* O vacancy decorated with 2 H atoms close to the a-Al2O3/bixbyite-In2O3(001) interface, 0.1 Å into the amorphous Al2O3 from interface 1: DFT-HSE06 (remark: one site in one model; a metastable level; the passivant doesn't stay bonded at the defect; includes a wider rearrangement of the stack; its depth differs with its charge; this method missed its lab check) EV-referenced ε(+3/+2) of bixbyite In2O3 2.43 eV